First-principles data

A Zn atom (bonded to 4 O; 3.83 Å from the defect) at an O vacancy (charge +2; the missing O was bonded to 3 In and 1 Zn; nearest metals In at 2.2 Å, Zn at 2.2 Å, In at 2.5 Å, In at 2.5 Å and Zn at 3.2 Å) in amorphous oxide of In and Zn in the atomic ratio 1:2 was studied in r²SCAN (remark: not checked against measurements; a learned potential made the glass; includes a lasting rearrangement of the glass; without the cell's charged background, about 0.2 eV higher per unit of positive charge; with the core hole its sign may differ), where its initial-state contribution to the Zn 1s binding energy shift from the average over Zn atoms in the defect-free film equals -0.02 eV and its initial-state Zn 1s core-level shift (CLS) from the same atom's binding energy in the pristine structure equals 0.00 eV.